Computed values

According to r2SCAN ΔSCF, an O atom (neighbours Zn at 1.88 Å (which has 4 O), Zn at 1.95 Å (5 O), In at 2.10 Å (5 O); 2.62 Å from the defect) at interstitial H (charge -1; as H on metal; nearest metals In at 1.8 Å, In at 2.5 Å, In at 2.9 Å, Zn at 3.3 Å and Zn at 3.5 Å) in amorphous oxide with a metal composition of In:Ga:Zn = 4:1:1 (remark: not checked against measurements; a learned potential made the glass; usually not the lowest form at this charge; includes a lasting rearrangement of the glass; without the cell's charged background, about 0.2 eV higher per unit of positive charge) has a core-electron binding energy shift ΔCEBE of O 1s from the O mean in the defect-free film of -0.51 eV.
At the r2SCAN+rVV10 level, layered hexagonal (held flat) AlN with Ca on 25% of the cation sites and Ti on 25% of the cation sites (stress-free, one quasi-random Al24Ca12Ti12N48 cell) shows a unit-cell volume per cation site of 23.33 Å³ and a c/a lattice parameter ratio of 1.251.
At the LAK on r2SCAN geometries level, β-Ga2O3 (C2/m) with In on 8.33% of the Ga sites (3.2×10²¹ cm⁻³) (periodic array of neutral dopants, site beside 6 O, at the undoped r2SCAN lattice, no spin-orbit coupling) (remark: not checked against measurements) shows a number of free charge carriers in the host bands per impurity atom of 0.00.
At the harmonic transition-state theory on rev-vdW-DF2 level, the dissociation of Mo(N(CH3)2)4* into Mo(CH3NCH2)(N(CH3)2)3* and H* on Mo(110) with 14.3 preadsorbed Si atoms per nm² (simulation cell of 1.75 nm² in the surface plane) (remark: this method missed its lab check on clean surfaces' barriers; an adsorbed state may be short-lived; the surface itself rearranges) shows a base-10 logarithm of the per-site reverse rate constant in s⁻¹ at 300 °C and unit coverages of -1.4.
At the scalar-relativistic ωB97M-V level, a neutral Ni atom interacting with a neutral Hf atom in vacuum (lowest-energy state found, classical scattering from the repulsive branch, as a function of c.m. collision energy) (remark: not checked against measurements) shows a transport cross section at 100 eV of 3.94 Å², a transport cross section at 300 eV of 2.61 Å², a transport cross section at 1000 eV of 1.54 Å² and a transport cross section at 3000 eV of 0.866 Å².
According to r2SCAN+rVV10 with PBEsol's Born charges and ε∞, anatase TiO2 with 1 Al for Ti and 1 V for Ti in 8 formula units (lowest arrangement found, stress-free, space group P2, the ideal anatase cell's axes a ≤ b, single domain at 0 K and fixed strain) (remark: this method missed its lab check; functionals disagree on whether it's polar; seems to include a switch that may be irreversible; the cell is polar, so this may be a frozen ferroelectric's response) has a large-signal ε_r (E ∥ b, ±1 MV/cm) of 98.8, a ΔP_b at 1 MV/cm (stiffer polarity) of 4.78 μC/cm², an energy stored per unit volume in a 1 MV/cm field along the stiffer of the ±b directions of 2.27 J/cm³, a b-axis polarization induced by a 1 MV/cm field of the softer polarity of 12.53 μC/cm² and an energy storage density at 1 MV/cm along b, in the softer direction of 4.14 J/cm³.
At the r2SCAN + Kubo-Greenwood on PBEsol geometries level, a-Ti80Si20 (simulated melt quench, clamped nuclei) (remark: this method missed its lab check on glasses; a learned potential made the glass) shows a resistivity at 0 K of 188 μΩ cm.
According to PBEsol (partly with r2SCAN force constants) + T-matrix and Boltzmann transport, H at an interstitial site (H_i) in α-Al2O3 (R-3c) (defect charge -1, conc. 1E20 cm-3, temp. 300 K, relaxation-time approx., w/o free-carrier scattering) (remark: the same calculation in r2SCAN missed its lab check on dopants that give free carriers; the defect's scattering is probably a little low) has a frequency below which phonons carry 50% of the heat of 4.4 THz and a MFP at the 50% point of the phonon thermal conductivity accumulation function of 55 nm.